First-principles data

Task: estimate the scalar-relativistic LDA result for an isolated neutral Ga–As atom pair (lowest electronic state found, classical scattering by the repulsive part of the potential, by centre-of-mass energy) (remark: not checked against measurements).
Answer: σ$_{MT}$(E = 100 eV) 3.64 Å², σ$_{MT}$(E = 300 eV) 2.33 Å², σ$_{MT}$(E = 1000 eV) 1.32 Å² and σ$_{MT}$(E = 3000 eV) 0.677 Å²

Q: What does transition-state theory on r²SCAN+rVV10 give for one Ar atom in amorphous silicon oxycarbide with 9% C and no H (modelled as Si42C10O64) (at one cell's bottleneck, in a ring of 7 Si and 7 O atoms, centred 2.26 Å from the nearest atom of the undisturbed glass, closest contact Ar to O 2.60 Å) (remark: not checked against measurements; the glass is a bond-switching model; may hold only below about 10^5 Pa; uncertain by an order of magnitude or more; a real film may be far more permeable)?
A: The common logarithm of that cell's permeation coefficient in mol/(m s Pa) for a dilute gas at 25 °C is -32.0.

Q: What does LDA on r²SCAN+rVV10 geometries give for the 180° domain wall on the (11-20) plane in wurtzite Al$_{0.583}$In$_{0.417}$N (the armchair inversion boundary, one random arrangement of 240 sites) (remark: not checked against measurements)?
A: The domain-wall energy is 279 mJ/m² and the average barrier to domain-wall displacement by one step with the wall constrained to stay planar is 305 mJ/m².

Q: What does r²SCAN give for an O atom (bonded to 1 In and 3 Zn; 2.80 Å from the defect) at interstitial H (charge +1; as a hydroxyl; nearest metals Zn at 2.3 Å, Zn at 2.4 Å, Zn at 2.5 Å, Zn at 2.6 Å and Zn at 2.7 Å) in amorphous In-Zn oxide (In:Zn = 1:3) (remark: not checked against measurements; a learned potential made the glass; without the cell's charged background, about 0.2 eV higher per unit of positive charge; with the core hole its sign may differ)?
A: The initial-state ΔBE(O 1s) vs. the O mean in the defect-free film is 0.59 eV and the O 1s binding energy shift in the initial-state approximation, relative to the same atom without the defect is 0.05 eV.

Q: What does HISS give for interstitial O$_2$ in an amorphous In–Ga–Zn oxide with atomic ratio In:Ga:Zn = 1:3:6 (at a site beside a void where it rests at charge 0 as a triplet O2 molecule, with O bonded to no metal, and O bonded to no metal) (remark: a learned potential made the glass; not checked against measurements, and a related check on crystals missed; one site in one model; includes a lasting rearrangement of the glass)?
A: The (0/-2) transition level below the conduction band is 1.20 eV, the (0/-1) acceptor level below the conduction band is 1.31 eV and the (-1/-2) double acceptor level below the conduction band is 1.10 eV.

Task: estimate the HSE06-D3(BJ) on r²SCAN+rVV10 geometries result for a single H$_2$O molecule on suspended graphene with one H-terminated nanopore (ten atoms of two adjacent rings missing, one H on each of 8 rim atoms) (remark: r2SCAN+rVV10 missed its lab check on the few such cases measured; partly strain, at r2SCAN+rVV10's lattice constant).
Answer: energy of the penetration transition state with respect to the free gas 0.008 eV and translocation barrier measured from the physisorption minimum 0.328 eV

Task: estimate the HSE06-D3(BJ)//r²SCAN+rVV10 result for the reaction O-Hf(NEtMe)3* + HCOOH → O-Hf(NEtMe)2(O2CH)* + HNEtMe (co-reactant's ligand exchange; following O-H* + Hf(NEtMe)4 → O-Hf(NEtMe)3* + HNEtMe; the grafted Hf is bonded to one O and one OH of the surface) on α-cristobalite SiO2(101) with 4.9 single silanols per nm² (1.63 nm² cell) (remark: not checked against measurements; other bonds change too).
Answer: reaction energy ΔE, separated reactants → separated products -1.75 eV and energy of reaction from isolated reactants to adsorbed products, before any product desorbs -1.59 eV

Task: estimate the ωB97M-V/C-PCM//B3LYP-D4 result for the aqueous cleavage of the Si-O bond of Si(OH)3-OHf(OH)3 (a cluster model of a silicate of Hf) by HF (3 further explicit waters, etchant at 1 mol/L, associative path) (remark: this method missed its lab check; the metal has fewer neighbors than in many solids, so may react far more easily than its film; the metal may hold too few waters; forms with a further bridge, which can be much lower, were left out).
Answer: maximum Gibbs energy rise from the reactants or any minimum to a later transition state at 25 °C 55.6 kJ mol⁻¹ and lg(k/s⁻¹) per bond from Eyring theory at 25 °C and c(etchant) = 1 mol/L 3.1